DFT results

| crystal | symmetry | case | functional | result |
|---|---|---|---|---|
| GaAl2BN4 | I-4 | -3% biaxial strain in the (001) plane | AM05 | strain-induced change in total energy 19.84 meV per atom; mean in-plane normal stress in the tension-positive convention -11.52 GPa |
| Cs2La2ZnCdSe6 | Amm2, #38 | - | DFT (LDA) | mh* (harmonic average over directions) 0.614 m_e |
| SrBaAsCl | R3m | - | DFT-PBEsol | calculated band gap Eg 1.10 eV |
| Ag2Al2SeS3 | C2, #5 | - | optB88-vdW | formation energy from the elements -0.91 eV per atom |
| half-Heusler TiIrSb | - | - | DFT-r2SCAN | cell length a 6.139 angstrom; D_calc 10.39 g/cm³; average nearest-neighbor distance ⟨dNN⟩ 2.658 angstrom; shortest Ti–X distance (X in the first shell) 2.658 angstrom; longest Ti bond length in the first coordination shell 2.658 angstrom |
| Sr2NBr | R3m, #160 | on the lattice of Ca2NBr | RS-DDH | calculated direct gap Eg,dir 3.148 eV |
| NiGe | Pmmn, #59 | - | BEEF-vdW | electronic DOS in a window of about ±0.2 eV centered on the Fermi energy 0.373 states/eV per atom; Fermi-surface average of vF 4.801 10⁵ m/s; direction-averaged Drude plasma frequency 4.678 eV; bulk resistivity × MFP, directional mean 13.29 10⁻¹⁶ Ω m² |
| Co2Al2Si | P-3m1, #164 | - | WC | cell volume per atom 12.8 Å3/atom |